Compound  Space group  System  Method  Result
Ba2BN2F  Pnma  at 300 K  r2SCAN  a-axis phonon thermal conductivity κ_ph 1.8 W m⁻¹ K⁻¹; κ_lat (b axis) 2.8 W m⁻¹ K⁻¹; LTC along the c-axis 1.6 W m⁻¹ K⁻¹
NiZnP4O12  C2/c  T = 600 K  r2SCAN+U  lattice component of thermal conductivity (κ_l) 1.5 W m⁻¹ K⁻¹; lattice contribution to thermal conductivity in the isotopically pure limit 1.5 W m⁻¹ K⁻¹; lattice thermal conductivity at a grain size of 100 nm 1.4 W m⁻¹ K⁻¹; lattice thermal diffusivity (D_lat) 0.50 mm²/s; heat-capacity-weighted anharmonic phonon linewidth as a percentage of frequency 4.1
α-VNaO3  -  T = 300 K  r2SCAN  lattice component of thermal conductivity (κ_l) 2.0 W m⁻¹ K⁻¹; lattice contribution to thermal conductivity in the isotopically pure limit 2.0 W m⁻¹ K⁻¹; lattice thermal conductivity at a grain size of 100 nm 1.9 W m⁻¹ K⁻¹; lattice thermal diffusivity (D_lat) 0.90 mm²/s; heat-capacity-weighted anharmonic phonon linewidth as a percentage of frequency 5.3
RbAuSe2O8  C2/m  T = 300 K  r2SCAN  lattice component of thermal conductivity (κ_l) 1.3 W m⁻¹ K⁻¹; lattice contribution to thermal conductivity in the isotopically pure limit 1.3 W m⁻¹ K⁻¹; lattice thermal diffusivity (D_lat) 0.68 mm²/s; heat-capacity-weighted anharmonic phonon linewidth as a percentage of frequency 4.4
CoCaP4O12  C2/c  T = 300 K  r2SCAN+U  a-axis phonon thermal conductivity κ_ph 1.8 W m⁻¹ K⁻¹; κ_lat (b axis) 2.4 W m⁻¹ K⁻¹; LTC along the c-axis 1.8 W m⁻¹ K⁻¹
RbZnH2Se2O6Br  P2/c  T = 300 K  r2SCAN  κ_lat (b axis) 0.62 W m⁻¹ K⁻¹
Y2CoS2O14Te2  P-1  T = 300 K  r2SCAN+U  lattice component of thermal conductivity (κ_l) 2.2 W m⁻¹ K⁻¹; lattice contribution to thermal conductivity in the isotopically pure limit 2.2 W m⁻¹ K⁻¹; lattice thermal conductivity at a grain size of 100 nm 1.8 W m⁻¹ K⁻¹; lattice thermal diffusivity (D_lat) 1.0 mm²/s; heat-capacity-weighted anharmonic phonon linewidth as a percentage of frequency 2.4
LiLa(CO3)2  C2/c  at 600 K  r2SCAN  a-axis phonon thermal conductivity κ_ph 1.9 W m⁻¹ K⁻¹; κ_lat (b axis) 1.4 W m⁻¹ K⁻¹; LTC along the c-axis 1.4 W m⁻¹ K⁻¹